Pb<sub>2</sub>ZrRuO<sub>6</sub> (lead zirconium ruthenium oxide) in R3m | MACE-MPA-0 (machine-learned potential) | cell volume per atom 14 Å³/atom
PbBr<sub>2</sub> (lead bromide), sheet, two layers, parallel, Br over Pb | r2SCAN | IP 7.2 eV